ordered RuSbTe0.5S0.5 [P21] by DFT (PBEsol) => hole effective mass m_h* harmonically averaged over directions 0.797 mₑ
Cu3Au-type Zn3Ti (111), t_film = 11.1 Å by revPBE => specific surface energy 1.6 J/m²
WSeTe, chlorine incorporated on the selenium sublattice (Cl_Se) in a sheet, 1-in-12 replacement by DFT (PBE) (remark: doubtful) => vacuum work function 3.8 eV
ordered KTa0.5Nb0.5O3 [P4mm], neutral oxygen-site vacancy (V_O) (next to 1 Nb), cell size N_atoms = 30 by DFT (PBE) (remark: doubtful: the moment doesn't fit the electron count, so bands are partly filled on this k-mesh) => total spin moment per cell 0.922 Bohr magnetons, highest spin magnetic moment among all atomic sites 0.157 Bohr magnetons
TaTiSi4 (010) [Amm2], t_film = 7.1 Å by PET-MAD-S 1.6 (machine-learned potential) => specific surface energy 2.2 J/m²
Cr3Te2Se [P-6m2] by DFT (PBE) => N(E) within ~0.2 eV of E_F 0.375 states/eV per atom, spin polarisation near the Fermi level 77.93 %, highest spin magnetic moment among all atomic sites 4.273 Bohr magnetons
GaSb, (100) film, about 11 Å thick, with P for the outermost Sb by rev-vdW-DF2 => N(E) within ~0.2 eV of E_F 0.483 states/eV per atom
ZnMnS2, thin film exposing the (110) face, slab thickness ca. 7 Å, Miller indices {100} in the underlying cubic lattice, Ba substitution at the outermost Mn positions by DFT-LDA => net spin moment 0.4 Bohr magnetons per atom